1. Zn₂GeSiN₄ in #4: DFT (r2SCAN) V/N 10.8 Å³/atom
2. Zr₄SiP₃ in #187: DFT (PBEsol) V/N 18.5 Å³/atom
3. sodium calcium gallium phosphide NaCaGa₃P₄ in #25: DFT (r2SCAN) V/N 20.6 Å³/atom
4. zirconium nitride Zr₅N₄ in #87: DFT (r2SCAN) V/N 13.5 Å³/atom
5. strontium lanthanum oxide Sr₃La₂O₆ in #12: DFT (r2SCAN) V/N 18.7 Å³/atom
6. Co3Be5B in P-62m: DFT (r2SCAN) V/N 8.1 Å³/atom
7. mercury aluminum selenide HgAl₂Se₂ in #166: r²SCAN+rVV10 V/N 26.0 Å³/atom
8. Zr₄Nb₄Ni intermetallic in #139: DFT (r2SCAN) V/N 19.1 Å³/atom
9. VReS4 in Pmma: r²SCAN+rVV10 V/N 17.3 Å³/atom
10. MnSnGeO₆ in #33: r²SCAN+U V/N 10.0 Å³/atom
11. actinium chromium sulfide AcCrS₃ in #62: hybrid DFT (HSE06) V/N 21.5 Å³/atom
12. cesium indium oxide CsInO in #152: r²SCAN+rVV10 V/N 30.4 Å³/atom